Simulation summary

We ran DFT (LDA) on RuHfBa2O6 [P4/mmm] ((001) in-plane biaxial strain of +1.6%) (remark: not the ground state) and found that its net magnetic moment μ is 0.00 μB per atom. When MoCoIr [Imma] is calculated with DFT-PBEsol, the net magnetic moment μ is 0.36 μB per atom. When Ti2NbHfO8 [P422] ((100) in-plane biaxial strain of -1.6%) is calculated with DFT-PBEsol, the net magnetic moment μ is 0.08 μB per atom. When W2FeCsO8 [P-3c1] is calculated with PBE+U, the net magnetic moment μ is 0.42 μB per atom.